According to TASK, V_As near the interface of coherently strained In₀.₅Ga₀.₅P on GaAs(001) (interface 1, 2.1 Å into GaAs, 4×Ga coordination) (remark: one site in one model; includes a wider rearrangement of the stack; the same calculation in HSE06 missed its lab check) has an effective correlation energy U (charge -1) of 0.55 eV.
According to rev-vdW-DF2//r²SCAN+rVV10, the etch step *AlBr + HBr(g) → *AlBr-Br + H (on 1 Br) (HBr splitting its H-Br bond; once the site has reacted with 1 HBr) on bare amorphous Al2O3 (at a site with one Al that starts bonded to O at 1.71, O at 1.79, O at 1.82 and Br at 2.27 Å, 1.11 nm² cell) (remark: not checked against measurements; a lower path may exist; one patch of a glass that a learned potential made; other bonds change too; the product isn't quite the equation's) has a reverse barrier of 0.67 eV.
According to ωB97M-V without VV10//ωB97X-D3(BJ), gaseous Sb(NHMe)3 (name: tris(methylamido)antimony) has a dipole moment of 0.57 D.
According to PBE0-D3(BJ)//ωB97X-D3(BJ), the gas-phase ligand exchange MoCp2Cl2 + BH3 → MoHCp2Cl + BH2Cl (remark: not checked against measurements) has a reaction enthalpy at 298 K of -60.2 kJ/mol.
At the r2SCAN level, a free-standing 1.04 nm diameter [100] nanowire of titanium silicide (TiSi₂) (space group Cmcm) (periodic Ti₇Si₁₄ cell of 21 atoms, current parallel to the wire, at 300 K) (remark: not checked against measurements) shows a ballistic conductance of 5.43 G₀, a ballistic conductance per cross-sectional area of 0.498 ×10¹⁵ S/m², a ratio to the bulk's ballistic conductance per area of 1.38 and a ratio to the bulk's conductivity (at the same constant relaxation time) of 1.25.
At the HSE06 on r²SCAN geometries level, an O atom (bonded to 3 In and 1 Zn at 1.89 to 2.37 Å) in amorphous 10:1:1 indium-gallium-zinc oxide (no defects, quench #7) (remark: such values missed their lab check; a learned potential made the glass) shows a quadrupole coupling C_Q of ¹⁷O of 2.60 MHz.
At the ωB97X-D3(BJ) level, the gas-phase insertion transition state [SiH₂Cl₂···GeH₂]‡ leading to GeH₂ClSiH₂Cl (on the singlet potential energy surface) shows a Si-Cl distance (breaking bond) of 2.20 Å, a Si-Cl Mayer bond order (breaking bond) of 0.81, a Si-Ge distance (forming bond) of 2.62 Å, a Si-Ge Mayer bond order (forming bond) of 0.55, a Ge-Cl distance (forming bond) of 2.46 Å and a Ge-Cl Mayer bond order (forming bond) of 0.46.
According to r2SCAN, a complex of N incorporated on the O sublattice and N incorporated on the O sublattice in ferroelectric orthorhombic HfO₂ (most stable geometry for each charge state) (remark: the supercell may bias an open shell's anisotropy; not checked against measurements) has a slope of the formation energy with tensile biaxial strain in the (001) plane (charge +1, Fermi level at the valence band top) of -62 meV/% and a slope of the formation energy with tensile strain under uniaxial stress along [100] (charge +1, Fermi level at the valence band top) of 22 meV/%.
According to binary-encounter-Bethe (BEB) theory on G0W0 levels//ωB97X-D3(BJ), gaseous AlMe(SH) (name: methyl(sulfanyl)aluminium) (remark: not checked against measurements) has a total electron-impact ionization cross section at 50 eV of 11.2 Å², a total electron-impact ionization cross section at 70 eV of 11.2 Å², a total electron-impact ionization cross section at 100 eV of 10.3 Å², a total electron-impact ionization cross section at 200 eV of 7.63 Å², a total electron-impact ionization cross section at 500 eV of 4.23 Å² and a total electron-impact ionization cross section at 1000 eV of 2.50 Å².
At the HSE06 level, Cd incorporated on the Zr sublattice in m-ZrO₂ (charge -1, spin 1/2, about C1 symmetry, nucleus: Zr with 7 O at 1.99 to 2.32 Å, 4.71 Å from the atom with the most spin) (remark: this charge is never the stable one; the isotropic part is numerically unsure by about 3 MHz; the isotropic part lacks core polarization) shows an isotropic ⁹¹Zr hyperfine coupling a of -8.05 MHz.
At the ωB97M-V//r²SCAN+rVV10 level, HBr on 4H-SiC(0001̄) terminated by one H atom per surface C atom (molecular adsorption, coverage 1.02 nm⁻²) (remark: not checked against measurements) shows an adsorption energy (negative if bound) of -0.19 eV.
At the rev-vdW-DF2 level, the H-transfer step from adsorbed CNH to the Pt(111) surface, CNH* → CN* + H* (remark: this method missed its lab check) shows an activation barrier from the adsorbed reactant of 1.12 eV.
According to HSE06 on r²SCAN+rVV10 geometries, HfO₂:Mg (Pca2₁, 6.25% cation-site substitution, 3.12% of O sites vacant for charge balance) (-2% biaxial strain relative to the polar phase's (001) plane, lowest-energy orientation for this phase, one Hf₃₀Mg₂O₆₂ SQS cell) (remark: not checked against measurements) has a theoretical band gap (counting any defect levels) of 5.4 eV.
According to r²SCAN+rVV10, MoF₆ on hydroxylated β-Ga₂O₃(010) with 5.8 μ1-OH and 5.8 bridging OH per nm² (molecular adsorption, coverage 0.73 nm⁻²) (remark: at best metastable, as a reacted form is lower in r2SCAN+rVV10; a bond of the surface opens) has a net Bader charge on the adsorbate of -0.62 e and a vacuum level shift on adsorption of 0.23 eV.
At the PBEsol level, polar orthorhombic (Pca21) Hf0.5Zr0.5O2 with Sr on 3.12% of the cation sites and compensating vacancies on 1.56% of the O sites ((111) film at +3% biaxial strain, one quasi-random Zr16Hf15SrO63 cell, uniform polarization reversal with the polar and spacer layers swapping roles) (remark: not checked against measurements) shows a switching barrier of 54.8 meV per formula unit, an energy of the reversed state relative to the start, with the dopants left in place of 7.1 meV per formula unit and a spontaneous polarization (half the charge switched along c) of 41.3 μC/cm².
According to RPBE at r²SCAN's lattice, Na incorporated on the Ga sublattice in gallium nitride (GaN) (charge -2, C3v symmetry, local vibrational mode: the highest of 7, mostly of atoms other than the defect's Na, 2-fold degenerate) (remark: may lie within the host's longitudinal optical band) has a harmonic wavenumber of 769 cm-1.